Relaxed structures from a DFT study of a Si vacancy near the interface of SiO2 on Si(111)

They can include metastable forms and reference structures, such as a clean host or a free molecule. Learned potentials proposed many of the starting structures, and made any amorphous part.

A periodic cell (H6O85Si181), relaxed in r2SCAN:
272
Lattice="11.5491 0 0 0 13.3358 0 -0.2515 0.7446 30.4363" pbc="T T T"
Si 7.624 0.218 0.649
Si 9.552 3.652 0.553
Si 11.446 0.304 0.697
Si 1.966 3.473 0.737
Si 0.037 6.928 0.733
Si 3.763 6.959 0.735
Si 1.859 10.303 0.723
Si 9.593 10.282 0.659
Si 5.613 10.359 0.682
Si 3.79 0.411 0.79
Si 5.682 3.625 0.811
Si 7.625 6.88 0.837
Si 7.598 9.194 1.347
Si 7.656 2.487 1.385
Si 11.466 2.533 1.436
Si 1.856 12.545 1.446
Si 1.904 5.743 1.478
Si 9.616 5.839 1.487
Si 3.761 9.18 1.519
Si 11.496 9.165 1.489
Si 5.685 12.545 1.511
Si 9.552 12.49 1.48
Si 5.67 5.844 1.572
Si 3.832 2.525 1.753
Si 7.658 2.507 3.782
Si 11.483 2.528 3.818
Si 1.881 5.81 3.84
Si 7.629 9.196 3.757
Si 11.485 9.179 3.843
Si 1.857 12.529 3.824
Si 9.559 12.509 3.837
Si 5.698 5.86 3.903
Si 9.595 5.854 3.85
Si 3.785 9.187 3.866
Si 5.706 12.528 3.87
Si 3.809 2.52 4.045
Si 9.565 1.402 4.609
Si 7.652 4.737 4.597
Si 11.497 4.734 4.643
Si 1.859 8.05 4.612
Si 5.723 8.095 4.634
Si 9.543 8.098 4.63
Si 3.772 11.416 4.644
Si 7.636 11.395 4.623
Si 11.483 11.404 4.627
Si 1.839 1.398 4.662
Si 5.762 1.397 4.686
Si 3.79 4.76 4.711
Si 1.855 1.401 7.021
Si 5.751 1.397 7.037
Si 9.568 1.409 6.974
Si -0.053 4.75 6.99
Si 3.795 4.763 7.031
Si 7.653 4.756 6.958
Si 1.864 8.066 6.969
Si 5.726 8.097 6.994
Si 9.555 8.124 7.025
Si 3.784 11.412 7.007
Si 7.65 11.403 6.995
Si 11.48 11.41 6.993
Si 5.732 3.642 7.75
Si 9.564 3.637 7.745
Si 3.798 0.297 7.804
Si 7.672 0.275 7.804
Si 11.473 0.289 7.784
Si 1.868 3.639 7.769
Si 3.794 6.985 7.781
Si 7.638 6.977 7.788
Si 11.482 6.979 7.767
Si 1.849 10.284 7.765
Si 5.718 10.311 7.795
Si 9.564 10.355 7.888
Si -0.063 0.314 10.141
Si 9.567 3.641 10.089
Si 1.89 3.66 10.107
Si 5.728 3.657 10.085
Si -0.063 6.985 10.125
Si 3.795 6.98 10.13
Si 1.841 10.275 10.122
Si 3.812 0.289 10.175
Si 7.686 0.286 10.172
Si 7.644 6.996 10.156
Si 5.727 10.306 10.156
Si 9.572 10.45 10.32
Si 7.632 2.525 10.843
Si -0.036 2.552 10.834
Si 3.815 2.548 10.883
Si 1.871 5.869 10.913
Si 5.705 5.853 10.918
Si 9.57 5.859 10.888
Si 3.781 9.194 10.899
Si 1.853 12.491 10.89
Si -0.09 9.191 10.973
Si 7.658 9.226 10.978
Si 5.751 12.513 10.97
Si 9.61 12.747 11.241
Si -0.076 2.448 13.157
Si 7.668 2.402 13.17
Si 3.814 2.506 13.226
Si 9.572 5.804 13.234
Si 3.758 9.127 13.239
Si 1.763 12.404 13.233
Si 5.681 5.742 13.276
Si 1.861 5.789 13.271
Si 11.416 9.105 13.341
Si 7.61 9.156 13.338
Si 5.782 12.452 13.338
Si 9.593 1.161 13.753
Si 1.882 1.335 13.825
Si 7.678 4.629 13.932
Si 5.726 1.371 14.005
Si -0.072 4.655 14.007
Si 5.683 7.983 13.983
Si 1.858 8.013 14.072
Si 3.776 11.327 14.056
Si 11.36 11.318 14.092
Si 3.754 4.687 14.18
Si 9.484 7.973 14.157
Si 7.672 11.308 14.282
Si 1.923 1.301 16.111
Si 9.598 1.262 16.245
Si 7.669 4.601 16.242
Si 5.722 1.356 16.343
Si -0.045 4.646 16.347
Si 5.672 7.991 16.297
Si 1.872 7.98 16.418
Si 3.719 11.302 16.397
Si 11.339 11.313 16.428
Si 3.749 4.68 16.621
Si 9.46 7.897 16.556
Si 7.505 11.251 16.651
Si 3.797 13.55 17.023
Si 0.051 13.578 17.02
Si 1.79 3.403 17.143
Si 5.772 3.577 17.141
Si 1.744 10.215 17.109
Si 7.628 13.573 17.106
Si 9.59 3.563 17.152
Si 7.434 6.73 17.178
Si -0.054 6.858 17.154
Si 3.838 6.986 17.333
Si 5.518 10.093 17.329
Si 9.469 10.116 17.351
H 3.757 13.618 18.503
O 0.472 0.459 18.613
O 7.546 0.553 18.726
O 1.492 2.973 18.727
O 6.897 6.395 18.727
O 1.596 10.234 18.742
O 9.694 3.728 18.813
O 6.082 3.807 18.753
O 4.108 7.358 18.944
O 5.162 9.789 18.932
O 9.57 9.933 19.001
Si 1.16 1.604 19.534
Si 0.131 6.72 19.474
Si 6.533 5.087 19.647
H 1.177 5.756 19.889
O 10.209 6.132 19.947
Si 4.477 8.652 19.893
Si 9.498 4.672 20.141
O 0.523 8.192 20.096
O 7.929 11.658 20.053
Si 8.039 13.268 20.118
O 2.51 1.058 20.241
Si 1.539 9.466 20.158
O 7.909 4.764 20.428
Si 8.86 10.377 20.386
O 9.559 13.709 20.379
O 3.063 9.088 20.547
O 0.118 1.867 20.734
O 5.297 5.307 20.68
O 7.936 9.219 21.024
O 5.481 8.447 21.171
O 1.025 10.54 21.237
O 7.168 13.826 21.322
Si 10.649 0.841 21.461
O 4.745 1.401 21.511
O 10.129 4.056 21.476
O 9.962 10.748 21.492
Si 3.146 1.456 21.667
Si 6.68 9.136 22.046
Si -0.164 11.25 22.046
O -0.112 12.861 21.955
O 2.694 2.957 22.093
Si 6.02 0.885 22.344
Si 5.178 5.481 22.285
O 1.393 6.879 22.593
O 6.302 10.612 22.594
O 10.015 1.72 22.674
O 6.634 6.061 22.666
O 3.937 6.434 22.746
O 2.644 13.772 22.831
Si 10.419 3.293 22.857
H 0.616 7.291 22.978
O 5.086 4.092 23.11
O 0.41 3.393 23.242
O 6.603 2.007 23.335
O 5.581 12.979 23.251
O 7.091 8.384 23.442
Si 1.979 3.384 23.493
Si 2.55 6.354 23.603
O -0.029 10.818 23.583
Si 6.043 11.574 23.863
O 2.412 4.814 24.036
Si 7.017 6.869 23.998
Si 5.99 3.247 24.146
O 9.674 3.999 24.089
Si 2.28 0.711 24.395
O 2.372 2.303 24.631
O 8.419 6.312 24.616
O 0.759 13.613 24.679
O 7.218 4.039 24.804
O 4.827 11.059 24.787
O 7.336 11.774 24.835
O 2.302 10.884 24.931
H 9.874 13.073 24.876
Si 8.64 4.747 25.049
O 5.792 6.602 25.048
O 2.397 7.141 25.021
Si 0.722 10.58 24.98
O 0.597 9.017 25.311
O 3.319 13.252 25.345
O 5.05 2.79 25.376
Si 3.551 11.665 25.572
Si 11.12 13.066 25.636
Si 1.496 7.935 26.103
O 0.037 11.56 26.069
Si 7.549 11.999 26.43
O 9.104 4.651 26.597
Si 5.74 6.255 26.636
O 7.537 13.566 26.823
Si 5.096 3.23 26.932
O 8.95 11.314 26.878
O 10.945 13.985 26.944
O 5.798 4.691 27.022
O 0.372 7.131 26.975
O 7.057 7.007 27.152
O 2.501 8.606 27.183
O 6.373 11.284 27.248
O 3.767 11.44 27.164
O 4.382 6.799 27.29
O 3.632 3.308 27.583
O 5.92 2.122 27.759
O 8.486 2.434 27.826
O 10.942 3.167 27.809
O 10.641 9.385 27.778
O 1.566 1.768 27.928
Si 9.428 3.73 27.892
Si 7.317 1.355 27.966
Si -0.035 1.668 28.044
Si 3.787 8.097 28.024
O 4.926 9.237 28.025
Si 5.032 10.847 27.992
O 9.486 7.059 28.084
Si 10.923 7.8 28.072
Si 9.317 10.284 28.07
O 8.076 9.245 28.217
Si 7.984 7.633 28.28
Si 2.691 2.633 28.697
O 9.233 4.471 29.326
O 9.473 11.114 29.446
O 7.344 14.052 29.448
O 11.08 1.089 29.489
O 0.022 7.643 29.536
O 3.388 7.715 29.529
O 5.08 11.375 29.51
O 3.521 1.581 29.622
O 1.994 3.819 29.58
O 7.292 7.243 29.67
H 1.622 11.008 29.666
H 5.261 4.388 29.766

A periodic cell (H6O85Si181, charge +1, net moment 1 μB), relaxed in r2SCAN:
272
Lattice="11.5491 0 0 0 13.3358 0 -0.2515 0.7446 30.4363" pbc="T T T"
Si 9.57 3.624 0.55
Si 7.648 0.202 0.65
Si 11.471 0.286 0.691
Si 1.983 3.451 0.748
Si 0.059 6.902 0.737
Si 3.786 6.924 0.746
Si 1.884 10.274 0.718
Si 5.633 10.338 0.679
Si 9.617 10.267 0.67
Si 3.81 0.39 0.781
Si 5.707 3.598 0.827
Si 7.64 6.85 0.851
Si 7.619 9.168 1.338
Si 7.681 2.463 1.398
Si 11.485 2.509 1.443
Si 1.88 12.519 1.433
Si 1.924 5.716 1.494
Si 9.639 5.804 1.481
Si 3.786 9.15 1.513
Si 11.521 9.142 1.489
Si 5.706 12.525 1.5
Si 9.577 12.476 1.484
Si 5.695 5.808 1.609
Si 3.851 2.5 1.756
Si 7.654 9.156 3.745
Si 7.692 2.469 3.793
Si 11.509 2.49 3.822
Si 9.631 5.798 3.841
Si 11.514 9.145 3.843
Si 1.885 12.494 3.81
Si 9.587 12.482 3.841
Si 1.912 5.764 3.86
Si 5.741 5.803 3.948
Si 3.814 9.143 3.859
Si 5.729 12.495 3.854
Si 3.831 2.482 4.046
Si 9.597 1.371 4.63
Si 7.712 4.679 4.645
Si 1.886 8.01 4.606
Si 9.572 8.04 4.592
Si 5.753 8.052 4.631
Si -0.034 11.378 4.623
Si 3.8 11.375 4.625
Si 7.658 11.36 4.601
Si 1.863 1.358 4.662
Si 5.786 1.362 4.673
Si -0.022 4.685 4.663
Si 3.818 4.71 4.745
Si 1.88 1.35 7.022
Si 5.778 1.356 7.016
Si 9.606 1.367 7.001
Si -0.013 4.686 7.019
Si 7.744 4.675 7.027
Si 1.894 8.015 6.958
Si 5.759 8.042 6.986
Si 9.587 8.036 6.966
Si -0.035 11.377 6.99
Si 3.813 11.366 6.986
Si 7.67 11.358 6.965
Si 3.833 4.701 7.074
Si 1.879 10.237 7.74
Si 7.689 0.235 7.782
Si -0.044 0.26 7.827
Si 3.829 0.252 7.781
Si 1.894 3.571 7.813
Si 5.793 3.589 7.769
Si -0.032 6.924 7.758
Si 3.825 6.938 7.776
Si 7.675 6.916 7.774
Si 5.745 10.261 7.771
Si 9.591 10.258 7.77
Si 9.67 3.548 7.895
Si 3.827 0.253 10.143
Si 5.848 3.597 10.103
Si -0.02 6.922 10.116
Si 3.832 6.925 10.119
Si 7.676 6.916 10.135
Si 1.872 10.203 10.087
Si 5.746 10.258 10.127
Si 9.592 10.265 10.136
Si 7.678 13.57 10.132
Si 1.95 3.569 10.168
Si -0.027 13.576 10.202
Si 9.761 3.507 10.317
Si 3.921 2.514 10.865
Si 7.742 2.45 10.919
Si 1.91 5.811 10.902
Si 5.742 5.802 10.914
Si 9.618 5.8 10.892
Si -0.058 9.129 10.938
Si 3.808 9.145 10.879
Si 7.674 9.151 10.921
Si 1.893 12.412 10.86
Si 5.749 12.472 10.936
Si 9.57 12.478 10.98
Si 0.22 2.374 11.255
Si 3.743 2.531 13.192
Si 7.607 2.478 13.246
Si 9.536 5.84 13.219
Si 3.743 9.19 13.212
Si 1.789 12.507 13.187
Si 1.893 5.811 13.258
Si 5.669 5.819 13.269
Si -0.108 9.134 13.31
Si 7.623 9.162 13.279
Si 5.698 12.488 13.299
Si 9.486 12.495 13.348
Si 1.604 1.543 13.44
Si 5.66 1.405 14.021
Si 7.631 4.71 13.958
Si 5.67 8.068 13.965
Si 3.73 11.41 14.018
Si -0.08 4.89 14.08
Si 1.854 8.058 14.064
Si 11.423 11.383 14.054
Si 9.43 1.363 14.208
Si 3.771 4.715 14.173
Si 9.507 8.031 14.157
Si 7.575 11.351 14.214
Si 1.669 1.463 15.797
Si 7.644 4.685 16.267
Si 5.643 8.076 16.282
Si 5.615 1.438 16.352
Si -0.079 4.718 16.386
Si 1.846 8.05 16.411
Si 3.675 11.399 16.358
Si 11.329 11.367 16.403
Si 9.43 7.958 16.543
Si 9.495 1.411 16.566
Si 3.734 4.75 16.61
Si 7.502 11.341 16.633
Si 3.576 13.704 16.778
Si -0.006 13.64 16.992
Si 1.778 3.456 17.073
Si 1.726 10.302 17.097
Si 5.752 3.657 17.165
Si 7.394 6.815 17.186
Si -0.081 6.962 17.175
Si 7.484 13.65 17.212
Si 9.552 3.691 17.261
Si 3.813 7.065 17.324
Si 5.493 10.198 17.295
Si 9.458 10.182 17.327
H 3.336 0.552 18.227
O 0.599 13.769 18.524
O 1.559 2.943 18.635
O 6.871 6.478 18.735
O 1.645 10.316 18.726
O 7.293 0.519 18.835
O 6.105 3.882 18.767
O 9.711 3.932 18.889
O 4.104 7.449 18.925
O 5.178 9.874 18.9
O 9.562 9.959 18.968
Si 1.209 1.598 19.477
Si 0.122 6.841 19.515
Si 6.524 5.173 19.672
H 1.147 5.845 19.901
Si 4.501 8.737 19.877
O 10.19 6.32 20.021
O 0.561 8.308 20.099
O 7.936 11.652 20.054
O 2.526 1.061 20.24
Si 9.494 4.852 20.222
Si 1.583 9.578 20.157
Si 7.985 13.259 20.158
O 9.512 13.765 20.261
Si 8.882 10.382 20.38
O 7.899 4.898 20.475
O 3.102 9.19 20.547
O 0.091 1.893 20.599
O 5.272 5.365 20.686
O 7.972 9.226 21.037
O 5.511 8.501 21.139
O 1.073 10.672 21.213
Si 10.603 0.904 21.356
O 4.772 1.361 21.507
O 10.165 4.223 21.527
O 10.008 10.754 21.455
O 7.224 13.76 21.455
Si 3.172 1.445 21.667
O -0.181 12.933 21.913
Si 6.703 9.163 22.049
Si -0.15 11.322 22.027
O 2.726 2.952 22.081
Si 5.164 5.518 22.299
Si 6.023 0.871 22.398
O 9.948 1.804 22.539
O 1.375 6.928 22.594
O 6.318 10.64 22.591
O 6.622 6.098 22.666
Si 10.422 3.337 22.844
O 3.921 6.464 22.759
O 2.652 13.766 22.826
H 0.616 7.362 22.992
O 5.083 4.121 23.111
O 0.42 3.307 23.205
O 5.56 12.987 23.321
O 6.585 2.026 23.356
O 7.098 8.407 23.444
Si 1.988 3.372 23.472
Si 2.524 6.373 23.599
O 0.002 10.869 23.556
Si 6.047 11.569 23.886
O 2.365 4.825 23.992
Si 7.028 6.889 24.002
O 9.71 4.002 24.117
Si 5.988 3.28 24.153
Si 2.295 0.712 24.394
O 2.402 2.307 24.618
O 8.435 6.325 24.605
O 0.77 13.626 24.673
O 7.234 4.062 24.788
O 4.833 11.033 24.802
O 7.348 11.754 24.848
O 2.308 10.884 24.934
H 9.879 13.103 24.87
O 2.377 7.137 25.028
Si 0.726 10.594 24.966
Si 8.656 4.762 25.051
O 5.809 6.612 25.055
O 0.594 9.029 25.298
O 3.328 13.247 25.343
O 5.053 2.837 25.39
Si 3.559 11.66 25.577
Si 11.128 13.08 25.629
Si 1.479 7.941 26.104
O 0.03 11.567 26.053
Si 7.553 11.979 26.444
O 9.105 4.664 26.603
Si 5.755 6.272 26.644
O 7.531 13.547 26.833
Si 5.12 3.255 26.95
O 8.954 11.299 26.897
O 10.963 13.988 26.944
O 5.836 4.71 27.043
O 0.35 7.133 26.964
O 7.059 7.05 27.157
O 2.483 8.589 27.202
O 3.771 11.439 27.17
O 4.381 6.797 27.277
O 6.378 11.252 27.252
O 3.659 3.333 27.607
O 5.941 2.132 27.76
O 8.511 2.419 27.794
O 10.959 3.173 27.8
O 10.648 9.378 27.801
O 1.588 1.779 27.915
Si 9.44 3.722 27.881
Si 7.333 1.352 27.96
Si -0.013 1.676 28.037
Si 3.777 8.079 28.032
O 4.906 9.227 28.046
Si 5.031 10.835 27.997
O 9.484 7.055 28.116
Si 10.924 7.791 28.085
Si 9.33 10.283 28.096
Si 7.985 7.635 28.308
O 8.089 9.248 28.284
Si 2.71 2.635 28.698
O 9.239 4.44 29.328
O 7.37 0.725 29.449
O 11.109 1.096 29.486
O 0.044 7.618 29.541
O 3.407 7.666 29.541
O 9.504 11.126 29.462
O 5.092 11.37 29.513
O 3.536 1.574 29.619
O 2.004 3.808 29.591
O 7.284 7.212 29.686
H 1.646 10.973 29.661
H 5.292 4.372 29.782

A periodic cell (H6O85Si181, charge +1, net moment 1 μB), relaxed in r2SCAN:
272
Lattice="11.5491 0 0 0 13.3358 0 -0.2515 0.7446 30.4363" pbc="T T T"
Si 9.569 3.616 0.55
Si 7.641 0.191 0.646
Si 11.461 0.279 0.693
Si 0.049 6.89 0.726
Si 3.771 6.924 0.733
Si 1.877 10.264 0.716
Si 5.627 10.328 0.682
Si 9.609 10.252 0.665
Si 3.806 0.376 0.779
Si 1.984 3.436 0.754
Si 5.699 3.584 0.82
Si 7.633 6.844 0.841
Si 7.612 9.16 1.344
Si 7.676 2.452 1.391
Si 11.482 2.498 1.447
Si 1.873 12.509 1.429
Si 1.917 5.706 1.481
Si 9.629 5.798 1.476
Si 3.778 9.144 1.517
Si 11.515 9.126 1.481
Si 5.703 12.514 1.504
Si 9.569 12.461 1.478
Si 5.679 5.805 1.574
Si 3.854 2.481 1.766
Si 7.687 2.457 3.786
Si 11.506 2.475 3.825
Si 1.905 5.755 3.844
Si 9.616 5.791 3.835
Si 7.649 9.147 3.752
Si 11.509 9.126 3.834
Si 1.882 12.482 3.807
Si 9.583 12.464 3.833
Si 5.715 5.806 3.906
Si 3.807 9.138 3.862
Si 5.731 12.483 3.861
Si 3.843 2.461 4.062
Si 9.589 1.349 4.622
Si -0.031 4.679 4.641
Si 7.673 4.684 4.596
Si 1.884 7.997 4.605
Si 5.744 8.044 4.629
Si 9.565 8.032 4.597
Si -0.036 11.355 4.609
Si 3.798 11.369 4.63
Si 7.658 11.35 4.613
Si 1.863 1.344 4.664
Si 5.805 1.34 4.704
Si 3.812 4.7 4.724
Si 1.885 1.338 7.025
Si 9.598 1.344 6.991
Si -0.027 4.68 6.986
Si 3.823 4.691 7.05
Si 7.679 4.691 6.958
Si 1.895 8.003 6.959
Si 5.75 8.037 6.987
Si 9.582 8.027 6.978
Si -0.031 11.349 6.971
Si 7.678 11.345 6.984
Si 3.815 11.36 6.991
Si 5.814 1.325 7.064
Si -0.035 6.907 7.747
Si 1.886 10.224 7.746
Si -0.047 0.22 7.793
Si 3.841 0.246 7.786
Si 1.887 3.571 7.785
Si 5.77 3.573 7.767
Si 9.589 3.575 7.752
Si 3.823 6.92 7.779
Si 7.662 6.912 7.776
Si 5.745 10.255 7.779
Si 9.598 10.253 7.789
Si 7.738 0.192 7.874
Si 3.877 0.25 10.145
Si 1.899 3.573 10.128
Si 5.781 3.568 10.108
Si 9.593 3.581 10.1
Si -0.019 6.888 10.101
Si 3.826 6.907 10.126
Si 7.663 6.92 10.144
Si 1.879 10.216 10.097
Si 5.749 10.25 10.138
Si 9.62 10.246 10.174
Si -0.009 13.551 10.16
Si 7.803 13.487 10.285
Si 7.7 2.428 10.886
Si -0.044 2.465 10.872
Si 3.845 2.497 10.889
Si 1.904 5.792 10.914
Si 5.738 5.779 10.924
Si 9.598 5.806 10.887
Si -0.036 9.086 10.923
Si 3.81 9.131 10.884
Si 7.675 9.153 10.935
Si 1.94 12.444 10.852
Si 5.788 12.456 10.964
Si 9.774 12.386 11.205
Si 7.639 2.426 13.219
Si -0.046 2.481 13.208
Si 3.81 2.55 13.232
Si 9.591 5.822 13.232
Si 3.768 9.139 13.221
Si 1.788 12.428 13.178
Si 1.879 5.83 13.272
Si 5.689 5.761 13.283
Si 7.638 9.156 13.294
Si 11.418 9.158 13.283
Si 5.676 12.486 13.317
Si 1.903 1.345 13.837
Si 11.239 11.482 13.773
Si 5.692 1.4 14.038
Si -0.049 4.71 14.043
Si 7.692 4.675 13.968
Si 5.699 8.018 13.98
Si 3.728 11.342 14.036
Si 9.511 8.01 14.143
Si 1.849 8.064 14.052
Si 9.582 1.591 14.185
Si 3.761 4.73 14.208
Si 7.444 11.282 14.299
Si 1.903 1.346 16.116
Si 11.245 11.405 16.216
Si 7.662 4.66 16.275
Si 5.665 8.04 16.293
Si 5.672 1.419 16.371
Si -0.034 4.712 16.385
Si 1.848 8.039 16.396
Si 3.679 11.344 16.372
Si 9.567 1.404 16.521
Si 9.451 7.942 16.538
Si 3.741 4.739 16.657
Si 7.48 11.323 16.662
Si 1.657 10.297 16.995
Si 0.042 13.611 17.034
Si 3.761 13.581 17.04
Si 1.791 3.438 17.168
Si 5.768 3.642 17.181
Si 7.422 6.793 17.196
Si -0.063 6.931 17.178
Si 7.552 13.649 17.18
Si 9.593 3.707 17.262
Si 3.816 7.062 17.335
Si 5.494 10.158 17.3
Si 9.451 10.171 17.299
H 3.721 13.618 18.519
O 1.426 10.359 18.617
O 0.514 13.741 18.617
O 1.491 2.95 18.728
O 6.897 6.454 18.745
O 7.359 0.565 18.797
O 6.132 3.86 18.781
O 9.723 3.914 18.896
O 4.088 7.449 18.937
O 5.187 9.865 18.905
O 9.56 9.977 18.948
Si 1.151 1.583 19.544
Si 0.106 6.857 19.513
Si 6.542 5.154 19.685
H 1.142 5.886 19.934
Si 4.45 8.762 19.866
O 10.176 6.316 20.009
O 7.917 11.666 20.004
O 0.503 8.34 20.088
Si 1.485 9.641 20.067
Si 7.974 13.27 20.14
Si 9.505 4.841 20.228
O 2.487 1.04 20.268
O 9.492 13.77 20.306
O 3.023 9.284 20.413
Si 8.845 10.387 20.35
O 7.911 4.873 20.496
O 0.065 1.883 20.691
O 5.278 5.351 20.684
O 7.898 9.243 20.987
O 1.002 10.743 21.128
O 5.416 8.544 21.166
Si 10.552 0.908 21.426
O 7.165 13.745 21.415
O 4.739 1.372 21.516
O 10.196 4.226 21.529
O 9.947 10.747 21.458
Si 3.14 1.441 21.686
Si 6.652 9.19 22.032
Si 11.344 11.318 22.018
O 11.288 12.932 22.002
O 2.688 2.948 22.093
Si 5.148 5.514 22.295
Si 6.001 0.883 22.389
O 9.883 1.83 22.584
O 1.356 6.949 22.598
O 6.3 10.673 22.582
O 6.6 6.106 22.668
O 3.896 6.454 22.739
Si 10.403 3.353 22.865
O 2.636 13.762 22.851
H 0.62 7.418 22.998
O 5.063 4.125 23.119
O 6.593 2.048 23.318
O 0.391 3.271 23.258
O 5.551 13.017 23.342
O 7.059 8.426 23.422
Si 1.963 3.367 23.491
O 0.007 10.808 23.521
Si 2.505 6.375 23.591
Si 6.032 11.589 23.888
O 2.33 4.83 23.986
Si 6.993 6.914 23.998
Si 5.985 3.28 24.143
O 9.698 4.066 24.113
Si 2.285 0.717 24.418
O 2.403 2.312 24.638
O 8.396 6.358 24.619
O 0.759 13.635 24.695
O 7.221 4.076 24.781
O 4.82 11.044 24.799
O 7.337 11.758 24.847
Si 0.715 10.578 24.945
O 2.294 10.887 24.931
H 9.864 13.115 24.864
O 2.381 7.136 25.023
Si 8.632 4.794 25.056
O 5.773 6.636 25.05
O 0.587 9.016 25.288
O 5.062 2.805 25.378
O 3.314 13.248 25.367
Si 3.544 11.658 25.582
Si 11.109 13.074 25.629
O -0.001 11.55 26.019
Si 1.477 7.937 26.097
Si 7.544 11.985 26.442
O 9.085 4.672 26.606
Si 5.727 6.269 26.635
O 7.525 13.554 26.826
Si 5.104 3.239 26.936
O 8.945 11.305 26.894
O 5.801 4.703 27.017
O 0.35 7.127 26.959
O 10.945 13.959 26.96
O 7.04 7.028 27.154
O 2.477 8.6 27.188
O 3.758 11.428 27.174
O 4.361 6.791 27.286
O 6.367 11.264 27.253
O 3.64 3.305 27.59
O 5.93 2.131 27.763
O 8.495 2.424 27.799
O 10.946 3.161 27.778
O 10.639 9.373 27.788
O 1.571 1.761 27.924
Si 9.432 3.723 27.876
Si 7.322 1.352 27.959
Si -0.03 1.665 28.037
Si 3.765 8.086 28.024
O 4.907 9.222 28.033
Si 5.024 10.83 27.997
O 9.475 7.051 28.091
Si 10.914 7.785 28.071
Si 9.318 10.275 28.082
Si 7.975 7.628 28.288
O 8.075 9.241 28.25
Si 2.702 2.615 28.697
O 9.249 4.438 29.327
O 7.36 14.051 29.444
O 11.085 1.102 29.49
O 0.026 7.61 29.53
O 3.376 7.691 29.531
O 9.489 11.106 29.457
O 5.083 11.355 29.516
O 3.534 1.556 29.615
O 2.009 3.789 29.597
O 7.287 7.215 29.675
H 1.645 10.961 29.66
H 5.277 4.34 29.775
